{"formula": "O hopping along Si²⁺-NH(for O)-Si⁴⁺ at a Si(001)/SiO2 interface, model B (across 20: Si-O-Si 149°) with charge +1", "xc": "PET-MAD (a learned potential)", "formation energy (references: atom in bulk crystalline Si, host with the same charge) [eV]": 3.35, "migration barrier E_m [eV]": 0.807}
{"formula": "interfacial O-Si⁴⁺-O hop of Al in Si(110)/SiO2 (model E, site 25, θ(Si-O-Si) = 157° and 138°, ε = +1.5%, q = +1)", "xc": "r2SCAN (VASP, relaxed)", "formation energy (references: atom in bulk crystalline Si, host with the same charge) [eV]": 1.12, "net energy change on hopping [eV]": -0.221}
{"formula": "F hopping along Si⁰-Si¹⁺-O at a Si(001)/SiO2 interface, model A (entry 16: Si-Si 2.34 Å, Si-O-Si 139°) with charge +1", "xc": "PET-MAD (a learned potential)", "formation energy (references: atom in bulk crystalline Si, host with the same charge) [eV]": -0.366, "net energy change on hopping [eV]": -0.667}